Co₃Fe (#129)
functional: r²SCAN
ρλ figure of merit along the worst transport axis: 10.6 ×10⁻¹⁶ Ω m²
spin polarization P of the electric current: 67 %

Au₂CuGa₂ (#36)
functional: r²SCAN
interband ε_2 at 0.5 eV: 87
interband ε_2 at 0.75 eV: 74
interband ε_2 at 1 eV: 57
interband ε_2 at 1.25 eV: 39
interband ε_2 at 1.5 eV: 28
interband ε_2 at 2 eV: 22

AgBr₆K₂Pb (#14)
functional: r2SCAN+rVV10
electronic DOS at the Fermi energy: 0.22 per eV per atom

Cl₁₂NiSc₇ (#148)
functional: r²SCAN
shear modulus G: 21.1 GPa
Young's modulus of elasticity: 51.6 GPa
Poisson ratio: 0.23
calculated density: 2.88 g cm⁻³
bulk modulus under hydrostatic loading: 31.3 GPa
universal anisotropy index A^U: 0.31